orthorhombic cesium calcium iodide, La substituting for Ca; the study of a defect in HSE06 (on r2SCAN+rVV10's structures); depth of the donor level below the conduction band minimum calculated with HSE06: 1.36 eV; acceptor transition level of the defect above the valence band maximum (HSE06): 4.74 eV; HSE06 ionization energy of the deepest defect level, measured from the nearer band edge: 1.36 eV
rhombohedral sodium yttrium oxide (R-3m, #166), F substituting for O; the study of a defect in HSE06 (on r2SCAN's structures); depth of the donor level below the conduction band minimum calculated with HSE06: 0.13 eV; HSE06 ionization energy of the deepest defect level, measured from the nearer band edge: 0.13 eV